{"compound": "V4W3Al", "space_group": "Pmmm", "method": "Ziman's formula (on r2SCAN's electron-phonon coupling, with PBEsol's spin-orbit correction)", "temperature coefficient of resistivity (TCR) due to electron-phonon scattering at room temperature [% per K]": 0.388}
{"compound": "TaNb12Al3", "space_group": "Pmmm, No. 47", "method": "Ziman's formula (on r2SCAN's electron-phonon coupling, with PBEsol's spin-orbit correction)", "temperature coefficient of resistivity (TCR) due to electron-phonon scattering at room temperature [% per K]": 0.358}
{"compound": "Sc5Bi4Te", "space_group": "I4/m, No. 87", "method": "Ziman's formula (on r2SCAN's electron-phonon coupling, with PBEsol's spin-orbit correction)", "temperature coefficient of resistivity (TCR) due to electron-phonon scattering at room temperature [% per K]": 0.362}
{"compound": "HfTaAlC", "space_group": "P63mc, No. 186", "system": "spin-orbit: if heavy", "method": "Ziman's formula (on r2SCAN's electron-phonon coupling, with PBEsol's spin-orbit correction)", "temperature coefficient of resistivity (TCR) due to electron-phonon scattering at room temperature [% per K]": 0.402}
{"compound": "ordered Hf0.25Zr0.75N", "space_group": "P-3m1, No. 164", "system": "spin-orbit: if heavy", "method": "Ziman's formula (on r2SCAN's electron-phonon coupling, with PBEsol's spin-orbit correction)", "temperature coefficient of resistivity (TCR) due to electron-phonon scattering at room temperature [% per K]": 0.457}
{"compound": "Zr5SiSb3", "space_group": "P63/mcm", "method": "Ziman's formula (on r2SCAN's electron-phonon coupling, with PBEsol's spin-orbit correction)", "temperature coefficient of resistivity (TCR) due to electron-phonon scattering at room temperature [% per K]": 0.367}
{"compound": "Hf2InC MAX phase", "space_group": "P63/mmc", "method": "Ziman's formula (on r2SCAN's electron-phonon coupling, with PBEsol's spin-orbit correction)", "temperature coefficient of resistivity (TCR) due to electron-phonon scattering at room temperature [% per K]": 0.385}
{"compound": "ordered Hf0.5Ti0.5N", "space_group": "R-3m, No. 166", "method": "Ziman's formula (on r2SCAN's electron-phonon coupling, with PBEsol's spin-orbit correction)", "temperature coefficient of resistivity (TCR) due to electron-phonon scattering at room temperature [% per K]": 0.412}